Simulation summary

DFT-r2SCAN predicts that a near-interface dangling-bond defect on a C atom bonded to three Si atoms, in SiO2 on the polar (0001)/(000-1) surfaces of 4H-SiC (0.8 Å into the 4H-SiC from interface 2, the C face, (000-1), of 4H-SiC against SiO2, total charge +1, reaction: among the atoms of C-H + H on an anion, a step that breaks C-H and C-H and forms H-H) (remark: one path at one site in one model; a more direct path may be much lower; a higher saddle may be missing; only H's modes are counted; the same calculation in HSE06 missed its lab check) has a zero-point correction to the forward barrier (with hydrogen) of -0.110 eV, a zero-point correction to the forward barrier (with deuterium) of -0.078 eV, a zero-point correction to the reverse barrier (with hydrogen) of 0.054 eV, a zero-point correction to the reverse barrier (with deuterium) of 0.038 eV, a zero-point correction to the reaction energy (with hydrogen) of -0.165 eV and a zero-point correction to the reaction energy (with deuterium) of -0.116 eV.
DFT-r2SCAN predicts that an O vacancy near the Al2O3/As-terminated In0.5Ga0.5As(001) interface (5.2 Å into the amorphous Al2O3 from interface 1, the upper As-terminated (001) face of In0.5Ga0.5As against Al2O3, total charge +1, reaction: H in the O vacancy → the vacancy + H on a nearby anion) (remark: one path at one site in one model; the products have a lower arrangement; only H's modes are counted; not checked against measurements) has a zero-point correction to the forward barrier (with hydrogen) of -0.069 eV, a zero-point correction to the forward barrier (with deuterium) of -0.049 eV, a zero-point correction to the reverse barrier (with hydrogen) of -0.149 eV, a zero-point correction to the reverse barrier (with deuterium) of -0.106 eV, a zero-point correction to the reaction energy (with hydrogen) of 0.080 eV and a zero-point correction to the reaction energy (with deuterium) of 0.057 eV.
DFT-r2SCAN gives an O vacancy near the interface of amorphous HfO2 on amorphous In3GaZn2O8 (1.2 Å into the amorphous HfO2 from interface 2, total charge +2, reaction: H in the O vacancy + H on a nearby anion → the vacancy + H2) (remark: one path at one site in one model; an end point may not be fully relaxed; may include a change elsewhere in the stack; the reactants have a lower arrangement; only H's modes are counted; not checked against measurements) a zero-point correction to the forward barrier (with hydrogen) of -0.106 eV, a zero-point correction to the forward barrier (with deuterium) of -0.075 eV, a zero-point correction to the reverse barrier (with hydrogen) of -0.011 eV, a zero-point correction to the reverse barrier (with deuterium) of -0.008 eV, a zero-point correction to the reaction energy (with hydrogen) of -0.095 eV and a zero-point correction to the reaction energy (with deuterium) of -0.067 eV.
DFT-r2SCAN gives V_O near the a-ZrO2/a-SiO2 interface (5.4 Å into the amorphous SiO2 from interface 1, total charge 0, reaction: Si-Si + H2 → Si-H + H-Si) (remark: one path at one site in one model; may include a change elsewhere in the stack; only H's modes are counted; not checked against measurements) a zero-point correction to the forward barrier (with hydrogen) of -0.026 eV, a zero-point correction to the forward barrier (with deuterium) of -0.018 eV, a zero-point correction to the reverse barrier (with hydrogen) of -0.131 eV, a zero-point correction to the reverse barrier (with deuterium) of -0.093 eV, a zero-point correction to the reaction energy (with hydrogen) of 0.106 eV and a zero-point correction to the reaction energy (with deuterium) of 0.075 eV.
DFT-r2SCAN predicts that an N DB with two Si back bonds near the Si3N4/(001) Si interface (0.1 Å into the amorphous Si3N4 from interface 1, total charge 0, reaction: N• + H2 → N-H + H) (remark: one path at one site in one model; the released atom ends up bonded, not free; a carrier stays in the bands, so the reacting atoms have another charge; only H's modes are counted; not checked against measurements) has a zero-point correction to the forward barrier (with hydrogen) of -0.065 eV, a zero-point correction to the forward barrier (with deuterium) of -0.046 eV, a zero-point correction to the reverse barrier (with hydrogen) of -0.193 eV, a zero-point correction to the reverse barrier (with deuterium) of -0.137 eV, a zero-point correction to the reaction energy (with hydrogen) of 0.128 eV and a zero-point correction to the reaction energy (with deuterium) of 0.090 eV.
DFT-r2SCAN predicts that V_O near the a-Al2O3/a-InGaZnO4 interface (1.5 Å into the amorphous InGaZnO4 from interface 1, total charge +1, reaction: H in the O vacancy → the vacancy + H on a nearby anion) (remark: one path at one site in one model; only H's modes are counted; not checked against measurements) has a zero-point correction to the forward barrier (with hydrogen) of -0.049 eV, a zero-point correction to the forward barrier (with deuterium) of -0.035 eV, a zero-point correction to the reverse barrier (with hydrogen) of -0.179 eV, a zero-point correction to the reverse barrier (with deuterium) of -0.127 eV, a zero-point correction to the reaction energy (with hydrogen) of 0.130 eV and a zero-point correction to the reaction energy (with deuterium) of 0.092 eV.
DFT-r2SCAN predicts that normal O site near the interface of an amorphous SiO2 film on amorphous InGaZnO4 (model 2) (2.9 Å into the amorphous SiO2 from interface 1, total charge +1, reaction: O-H → H on another O, sought towards the channel's middle) (remark: one path at one site in one model; may include a change elsewhere in the stack; more than one step, with one saddle converged; only H's modes are counted, with one too many at the saddle; not checked against measurements) has a zero-point correction to the forward barrier (with hydrogen) of 0.010 eV, a zero-point correction to the forward barrier (with deuterium) of 0.007 eV, a zero-point correction to the reverse barrier (with hydrogen) of -0.002 eV, a zero-point correction to the reverse barrier (with deuterium) of -0.002 eV, a zero-point correction to the reaction energy (with hydrogen) of 0.013 eV and a zero-point correction to the reaction energy (with deuterium) of 0.009 eV.
DFT-r2SCAN predicts that an N DB with two Si back bonds near the Si4O5N2/(001) Si interface (4.6 Å into the amorphous Si4O5N2 from interface 2, total charge 0, reaction: N-H → bare N + H on a nearby anion) (remark: one path at one site in one model; only H's modes are counted; not checked against measurements) has a zero-point correction to the forward barrier (with hydrogen) of -0.118 eV, a zero-point correction to the forward barrier (with deuterium) of -0.084 eV, a zero-point correction to the reverse barrier (with hydrogen) of -0.133 eV, a zero-point correction to the reverse barrier (with deuterium) of -0.094 eV, a zero-point correction to the reaction energy (with hydrogen) of 0.015 eV and a zero-point correction to the reaction energy (with deuterium) of 0.010 eV.
DFT-r2SCAN predicts that a regular In-O bond near the interface of amorphous Al2O3 on bixbyite In2O3(001) (0.6 Å into the bixbyite In2O3 from interface 2, total charge 0, reaction: In-O + H2 → In-H + H-O) (remark: one path at one site in one model; the end is hardly a minimum; only H's modes are counted; not checked against measurements) has a zero-point correction to the forward barrier (with hydrogen) of -0.032 eV, a zero-point correction to the forward barrier (with deuterium) of -0.022 eV, a zero-point correction to the reverse barrier (with hydrogen) of -0.085 eV, a zero-point correction to the reverse barrier (with deuterium) of -0.060 eV, a zero-point correction to the reaction energy (with hydrogen) of 0.053 eV and a zero-point correction to the reaction energy (with deuterium) of 0.038 eV.
DFT-r2SCAN gives a threefold-coordinated Si atom with one dangling bond and three Si neighbours, near the interface between Al2O3 and Si(001) (0.9 Å into the Si from interface 1, the upper (001) face of Si against Al2O3, total charge 0, reaction: Si-H + HF → Si-F + H2) (remark: one path at one site in one model; the bonds that change differ from those named; only H's modes are counted; not checked against measurements) a zero-point correction to the forward barrier (with hydrogen) of -0.074 eV, a zero-point correction to the forward barrier (with deuterium) of -0.053 eV, a zero-point correction to the reverse barrier (with hydrogen) of -0.029 eV, a zero-point correction to the reverse barrier (with deuterium) of -0.020 eV, a zero-point correction to the reaction energy (with hydrogen) of -0.045 eV and a zero-point correction to the reaction energy (with deuterium) of -0.032 eV.
DFT-r2SCAN gives a Si dangling bond (backed by two Si and one Ge, a model of the Pb1 centre) near the interface of SiO2 on Si0.5Ge0.5(001) strained to Si (1.0 Å into the Si0.5Ge0.5 from interface 1, total charge 0, reaction: Si• + H2 → Si-H + H) (remark: one path at one site in one model; only H's modes are counted; the same calculation in HSE06 missed its lab check) a zero-point correction to the forward barrier (with hydrogen) of -0.129 eV, a zero-point correction to the forward barrier (with deuterium) of -0.092 eV, a zero-point correction to the reverse barrier (with hydrogen) of 0.009 eV, a zero-point correction to the reverse barrier (with deuterium) of 0.006 eV, a zero-point correction to the reaction energy (with hydrogen) of -0.138 eV and a zero-point correction to the reaction energy (with deuterium) of -0.098 eV.
DFT-r2SCAN predicts that V_O near the a-ZrO2/a-Al2O3 interface (5.2 Å into the amorphous Al2O3 from interface 1, total charge +1, reaction: H in the O vacancy → the vacancy + H on a nearby anion) (remark: one path at one site in one model; only H's modes are counted; not checked against measurements) has a zero-point correction to the forward barrier (with hydrogen) of -0.059 eV, a zero-point correction to the forward barrier (with deuterium) of -0.042 eV, a zero-point correction to the reverse barrier (with hydrogen) of -0.158 eV, a zero-point correction to the reverse barrier (with deuterium) of -0.112 eV, a zero-point correction to the reaction energy (with hydrogen) of 0.099 eV and a zero-point correction to the reaction energy (with deuterium) of 0.070 eV.
DFT-r2SCAN predicts that an O vacancy near the interface of amorphous Al2O3 on amorphous In3GaZn2O8 (1.3 Å into the amorphous Al2O3 from interface 1, total charge +2, reaction: H in the O vacancy + H on a nearby anion → the vacancy + H2) (remark: one path at one site in one model; an end point may not be fully relaxed; may include a change elsewhere in the stack; the path dips below its start; only H's modes are counted, with one too many at the saddle; not checked against measurements) has a zero-point correction to the forward barrier (with hydrogen) of -0.107 eV, a zero-point correction to the forward barrier (with deuterium) of -0.076 eV, a zero-point correction to the reverse barrier (with hydrogen) of -0.025 eV, a zero-point correction to the reverse barrier (with deuterium) of -0.017 eV, a zero-point correction to the reaction energy (with hydrogen) of -0.083 eV and a zero-point correction to the reaction energy (with deuterium) of -0.059 eV.
r²SCAN+rVV10 gives V_O near the interface of amorphous Al2O3 deposited on monolayer MoS2 (1.5 Å into the amorphous Al2O3 from interface 1, total charge 0, reaction: the O vacancy + H2 → 2 H on its cations) (remark: one path at one site in one model; an end point may not be fully relaxed; may include a change elsewhere in the stack; more than one step, with one saddle converged; only H's modes are counted, with one too many at the saddle; not checked against measurements) a zero-point correction to the forward barrier (with hydrogen) of -0.112 eV, a zero-point correction to the forward barrier (with deuterium) of -0.079 eV, a zero-point correction to the reverse barrier (with hydrogen) of -0.144 eV, a zero-point correction to the reverse barrier (with deuterium) of -0.102 eV, a zero-point correction to the reaction energy (with hydrogen) of 0.032 eV and a zero-point correction to the reaction energy (with deuterium) of 0.023 eV.
DFT-r2SCAN gives V_O near the a-Al2O3/a-InGaZn4O7 interface (6.4 Å into the amorphous InGaZn4O7 from interface 1, total charge 0, reaction: the O vacancy + H2 → 2 H on its cations) (remark: one path at one site in one model; only H's modes are counted; not checked against measurements) a zero-point correction to the forward barrier (with hydrogen) of -0.097 eV, a zero-point correction to the forward barrier (with deuterium) of -0.069 eV, a zero-point correction to the reverse barrier (with hydrogen) of -0.077 eV, a zero-point correction to the reverse barrier (with deuterium) of -0.055 eV, a zero-point correction to the reaction energy (with hydrogen) of -0.020 eV and a zero-point correction to the reaction energy (with deuterium) of -0.014 eV.
DFT-r2SCAN gives a regular Si-O bond near the interface of SiO2 on Si(001) (0.7 Å into the amorphous SiO2 from interface 1, total charge 0, reaction: among the atoms of Si-O + H2, a step that breaks H-H and forms Si-H and O-H) (remark: one path at one site in one model; a more direct path may be much lower; only H's modes are counted; not checked against measurements) a zero-point correction to the forward barrier (with hydrogen) of 0.039 eV, a zero-point correction to the forward barrier (with deuterium) of 0.027 eV, a zero-point correction to the reverse barrier (with hydrogen) of -0.142 eV, a zero-point correction to the reverse barrier (with deuterium) of -0.100 eV, a zero-point correction to the reaction energy (with hydrogen) of 0.180 eV and a zero-point correction to the reaction energy (with deuterium) of 0.128 eV.